Q: What does r2SCAN meta-GGA give for Cd2Zn2SeTe3 (Amm2)?
A: The highest Γ-point phonon frequency of the simulation cell is 181.1 cm⁻¹.

Q: What does r2SCAN meta-GGA give for FePdCu2 (P4mm) (+2% uniaxial strain along [100], other dimensions held)?
A: The D(E) averaged from about 0.2 eV below to about 0.2 eV above EF is 0.513 states/eV per atom, the mean Fermi velocity ⟨vF⟩ is 4.864 10⁵ m/s, the spin polarization ratio near the Fermi energy is -44.51 %, the highest spin moment of any atom is 3.219 μB, the E(ε) − E(0) is 3.712 meV per atom and the uniaxial stress σ (positive in tension) is 4.585 GPa.